Relaxed structures from a DFT study of the aqueous cleavage of the Zn-Te bond of Zn(OH)(H2O)2-TeH (a cluster model of ZnTe) by OH⁻; 3 further explicit waters, hydrolysis

They can include metastable forms and fragments. Learned potentials proposed many of the starting structures.

The reactants' complex (13 H, 7 O, 1 Te and 1 Zn atoms, charge -1, singlet), relaxed in B3LYP-D4 in a continuum of water:
22
pbc="F F F"
O -0.993 -1.82 1.142
Zn -0.941 0.124 1.397
O 0.463 -2.244 -1.018
O -0.821 1.133 -0.298
Te -2.513 1.141 3.244
O 1.581 1.829 -1.143
O -0.944 -0.313 -2.508
O 2.456 -0.577 -0.129
O 1.099 0.256 2.006
H -1.905 -2.13 1.053
H 0.014 -1.658 -1.667
H -0.111 -2.143 -0.195
H -1.431 1.884 -0.284
H -0.977 0.254 -1.678
H -2.301 2.705 2.704
H 1.515 1.903 -2.106
H -1.855 -0.609 -2.65
H 0.647 1.616 -0.83
H 1.794 -1.222 -0.492
H 2.26 0.265 -0.606
H 1.282 -0.289 2.787
H 1.68 -0.106 1.272

The products' complex (13 H, 7 O, 1 Te and 1 Zn atoms, charge -1, singlet), relaxed in B3LYP-D4 in a continuum of water:
22
pbc="F F F"
O 1.722 -2.148 0.89
Zn 0.311 -0.847 0.656
O -1.03 -0.237 1.89
O -0.594 -1.534 -1.111
Te -0.906 1.514 -2.936
O 1.487 -3.244 -1.503
O 0.745 2.93 1.464
O 1.211 0.83 -0.156
O -1.823 2.129 1.078
H 0.924 3.784 1.041
H -1.73 -0.897 1.998
H 1.25 -4.182 -1.445
H -0.684 -0.791 -1.756
H 0.058 -2.176 -1.494
H -2.276 1.794 -2.02
H 1.653 -2.948 -0.554
H 1.548 -2.73 1.644
H -0.232 2.782 1.356
H 0.696 1.079 -0.964
H 1.137 1.626 0.44
H -1.878 2.076 0.11
H -1.587 1.192 1.373
